First-principles data

When the step with initial state cyclo[C(CH(CH3)2)CHCHC(CH3)(O)CHCH]* and final state cyclo[C(CH(CH3)2)CHCC(CH3)(O)CHCH]* + H* on Ru (10-15) is calculated with rev-vdW-DF2 (remark: not checked against measurements), the ΔE_rxn (species adsorbed separately) is -0.14 eV. We ran HSE06-D3(BJ)//r2SCAN+rVV10 with a ωB97M-V cluster correction on the etch step (*Si)GeH2Cl → *SiH + GeHCl(g) (GeHCl leaving) on Si(111) with a monolayer of H (one on each outermost Si atom) (1.15 nm² surface cell) (remark: r2SCAN+rVV10 missed its lab check on desorption) and found that its net energy change of the reaction ending in isolated products is 1.57 eV.